wurtzite GaN alloyed with Zn and Sn at 4.17% and 4.17% of the cation sites, respectively, stress-free, Ga₄₄Zn₂Sn₂N₄₈ SQS supercell, one configuration, monodomain; r2SCAN (remark: the same calculation in r2SCAN+rVV10 missed its lab check); piezoelectric strain constant d33: 2.7 pm/V; piezoelectric strain constant d31: -1.4 pm/V; piezoelectric strain constant d15: -3.2 pm/V; effective piezoelectric coefficient d33,f of a clamped film along c: 2.00 pm/V
polar orthorhombic (Pca21) ZrO2 with Al on 6.25% of the cation sites, Si on 3.12% of the cation sites and compensating vacancies on 1.56% of the O sites, stress-free, one quasi-random Zr29Al2SiO63 cell, single domain, axis 1 the long one and 3 along the polarization as counted from fluorite; PBEsol (remark: not checked against measurements; the polar phase is strongly distorted); piezoelectric strain constant d33: -2.6 pm/V; piezoelectric strain constant d31: -0.5 pm/V; piezoelectric strain constant d32: -4.1 pm/V; piezoelectric strain constant d15: -9.3 pm/V; piezoelectric strain constant d24: 15.4 pm/V; effective piezoelectric coefficient d33,f of a clamped film along c: -4.38 pm/V
polar orthorhombic (Pca21) HfO2 with Ti on 18.8% of the cation sites, stress-free, one quasi-random Hf26Ti6O64 cell, single domain, axis 1 the long one and 3 along the polarization as counted from fluorite; r2SCAN (remark: not checked against measurements; uncertain, as one strain is very soft; functionals disagree widely); piezoelectric strain constant d33: -9.3 pm/V
wurtzite AlN with B on 25% of the cation sites, with the dopants confined to every second basal plane, stress-free, Al36B12N48 cell, single domain; r2SCAN+rVV10 (remark: this method missed its lab check); piezoelectric strain constant d33: 4.5 pm/V; piezoelectric strain constant d31: -1.7 pm/V; piezoelectric strain constant d15: -1.5 pm/V; effective piezoelectric coefficient d33,f of a clamped film along c: 3.52 pm/V
Er-substituted polar orthorhombic Hf₀.₅Zr₀.₅O₂ with Er on 6.25% of cation sites and 1.56% of the O sites vacant to compensate it, mechanically free, single Hf₁₅Zr₁₅Er₂O₆₃ SQS, monodomain, long axis as 1, polarization as 3, sign of P taken from the fluorite reference; r2SCAN+rVV10 (remark: not checked against measurements); piezoelectric strain constant d33: -2.4 pm/V; piezoelectric strain constant d31: -1.6 pm/V; piezoelectric strain constant d32: -2.7 pm/V; piezoelectric strain constant d15: -2.1 pm/V; piezoelectric strain constant d24: 7.5 pm/V; effective piezoelectric coefficient d33,f of a clamped film along c: -3.74 pm/V
Al₀.₇₅Sc₀.₂₅N:P (wurtzite, 2.08% of anion sites substituted), stress-free, Al₃₆Sc₁₂PN₄₇ SQS supercell, one configuration, monodomain; r2SCAN+rVV10 (remark: this method missed its lab check); piezoelectric strain constant d33: 14.0 pm/V; piezoelectric strain constant d31: -5.1 pm/V; piezoelectric strain constant d15: -2.4 pm/V; effective piezoelectric coefficient d33,f of a clamped film along c: 8.84 pm/V
wurtzite GaN alloyed with Be and Sn at 8.33% and 8.33% of the cation sites, respectively, stress-free, Ga₄₀Be₄Sn₄N₄₈ SQS supercell, one configuration, monodomain; PBEsol (remark: the same calculation in r2SCAN+rVV10 missed its lab check); piezoelectric strain constant d33: 3.0 pm/V; piezoelectric strain constant d31: -1.6 pm/V; piezoelectric strain constant d15: -3.3 pm/V; effective piezoelectric coefficient d33,f of a clamped film along c: 2.17 pm/V
La-doped wurtzite Al₀.₆₇Sc₀.₃₃N with La on 16.7% of cation sites, stress-free, Al₂₄Sc₁₆La₈N₄₈ SQS supercell, one configuration, monodomain; r2SCAN (remark: the same calculation in r2SCAN+rVV10 missed its lab check); piezoelectric strain constant d33: 20.6 pm/V; piezoelectric strain constant d31: -9.2 pm/V; piezoelectric strain constant d15: -6.8 pm/V; effective piezoelectric coefficient d33,f of a clamped film along c: 10.11 pm/V
polar Pca2₁ ZrO₂ with cation-site fractions of 6.25% Ga and 6.25% Ta, mechanically free, single Zr₂₈Ga₂Ta₂O₆₄ SQS, monodomain, long axis as 1, polarization as 3, sign of P taken from the fluorite reference; PBEsol (remark: not checked against measurements); piezoelectric strain constant d33: -2.4 pm/V; piezoelectric strain constant d31: -5.1 pm/V; piezoelectric strain constant d32: -3.1 pm/V; piezoelectric strain constant d15: -4.8 pm/V; piezoelectric strain constant d24: 12.4 pm/V; effective piezoelectric coefficient d33,f of a clamped film along c: -4.76 pm/V
wurtzite GaN alloyed with Ca and Ta at 16.7% and 8.33% of the cation sites, respectively, stress-free, Ga₃₆Ca₈Ta₄N₄₈ SQS supercell, one configuration, monodomain; r2SCAN (remark: the same calculation in r2SCAN+rVV10 missed its lab check); piezoelectric strain constant d33: 6.1 pm/V; piezoelectric strain constant d31: -2.8 pm/V; piezoelectric strain constant d15: -4.3 pm/V; effective piezoelectric coefficient d33,f of a clamped film along c: 3.81 pm/V
wurtzite-structure GaN with an overall cation-site Sc fraction of 41.7% and the dopants filling adjacent cation layers along c in turn, Ga₂₈Sc₂₀N₄₈ supercell, zero stress, monodomain; r2SCAN (remark: the same calculation in r2SCAN+rVV10 missed its lab check); piezoelectric strain constant d33: 6.3 pm/V; piezoelectric strain constant d31: -2.7 pm/V; piezoelectric strain constant d15: -5.0 pm/V; effective piezoelectric coefficient d33,f of a clamped film along c: 3.89 pm/V
Lu-doped wurtzite Ga₀.₇₅Sc₀.₂₅N with Lu on 8.33% of cation sites, stress-free, Ga₃₂Sc₁₂Lu₄N₄₈ SQS supercell, one configuration, monodomain; HSE06 (remark: the same calculation in r2SCAN+rVV10 missed its lab check); piezoelectric strain constant d33: 13.2 pm/V; piezoelectric strain constant d31: -5.0 pm/V; piezoelectric strain constant d15: -3.1 pm/V; effective piezoelectric coefficient d33,f of a clamped film along c: 7.94 pm/V
polar orthorhombic (Pca21) Hf0.5Zr0.5O2 with Yb on 12.5% of the cation sites and compensating vacancies on 3.12% of the O sites, stress-free, one quasi-random Hf14Zr14Yb4O62 cell, single domain, axis 1 the long one and 3 along the polarization as counted from fluorite; r2SCAN+rVV10 (remark: not checked against measurements; functionals disagree widely); piezoelectric strain constant d33: -1.2 pm/V; effective piezoelectric coefficient d33,f of a clamped film along c: -1.57 pm/V
Nd-substituted polar orthorhombic ZrO₂ with Nd on 6.25% of cation sites and 1.56% of the O sites vacant to compensate it, mechanically free, single Zr₃₀Nd₂O₆₃ SQS, monodomain, long axis as 1, polarization as 3, sign of P taken from the fluorite reference; r2SCAN (remark: not checked against measurements); piezoelectric strain constant d33: -2.2 pm/V; piezoelectric strain constant d31: -3.5 pm/V; piezoelectric strain constant d32: -3.3 pm/V; piezoelectric strain constant d15: -4.4 pm/V; piezoelectric strain constant d24: 8.7 pm/V; effective piezoelectric coefficient d33,f of a clamped film along c: -4.29 pm/V
wurtzite-type AlN containing Zr at 6.25% of cation sites and charge-balancing cation vacancies at 2.08% of cation sites, stress-free, Al₄₄Zr₃N₄₈ SQS supercell, one configuration, monodomain; PBEsol (remark: the same calculation in r2SCAN+rVV10 missed its lab check); piezoelectric strain constant d33: 10.4 pm/V; piezoelectric strain constant d31: -3.8 pm/V; piezoelectric strain constant d15: -2.9 pm/V; effective piezoelectric coefficient d33,f of a clamped film along c: 7.58 pm/V
wurtzite AlN with Sc on 16.7% of the cation sites, stress-free, one quasi-random Al40Sc8N48 cell, single domain; PBEsol; piezoelectric strain constant d33: 12.5 pm/V; piezoelectric strain constant d31: -4.8 pm/V; piezoelectric strain constant d15: -3.0 pm/V; effective piezoelectric coefficient d33,f of a clamped film along c: 7.99 pm/V